We ran harmonic transition-state theory on r²SCAN+rVV10//rev-vdW-DF2 on the reaction SiH3N(CH3)2* → SiH2N(CH3)2* + H* on Si-terminated TaSi2(10-12) precovered with 7.9 Br per nm² (1.53 nm² cell) (remark: the same calculation in rev-vdW-DF2 missed its lab check on clean surfaces' barriers; the surface itself rearranges; an adsorbed state may be short-lived; it may split as it lands; the layer has a lower arrangement that the search missed; the layer rearranges into a higher form than its reference, and a lower one may exist; may include a further rebuilding of the surface; may be too fast, as any rise to the separated fragments isn't counted) and found that its log10(kf/s⁻¹) at 200 °C is -3.1, its log10(kf/s⁻¹) at 300 °C is -0.7 and its log10(kf/s⁻¹) at 400 °C is 1.0.

When interstitial O near the interfaces of the ZrO2/SiO2/Si(001) structure (4.7 Å into the amorphous ZrO2 from interface 3, the second interface of SiO2 with ZrO2, bonded to 1 Si + 2 Zr at charge -2, Fermi level at the VBM of Si, against O2 molecules) is calculated with HISS (remark: one site in one model; includes a wider rearrangement of the stack; the defect moves or rebonds away from this site; not converged with the cell's size; not checked against measurements), the ΔEf, charge state -2 is -2.47 eV.

We ran RPBE on r²SCAN+rVV10 geometries on a shorted capacitor of tetragonal (P4mm) BaTiO3 (001) between Pt(001) electrodes (17 cation planes thick, ending in BaO, fcc Pt strained to fit the film, abrupt single-domain model, with La in place of all the outermost cations at its top interface, polarized away from the top interface, reached by spontaneous reversal from the opposite polarity) (remark: not checked against measurements) and found that its out-of-plane electric field E_film (negative if opposed to the polarization P) is 0.3 MV/cm.

We ran r²SCAN on HSE06 geometries on Mg on Al's site next to Zr on Al's site in alpha-Al2O3 in R-3c (charge -1, spin 1/2, about C1 symmetry, nucleus: Zr with 6 O at 1.97 to 2.21 Å, part of the defect and with the most spin) (remark: not checked against measurements) and found that its quadrupole interaction constant eQV_zz/h for zirconium-91 is -43.6 MHz.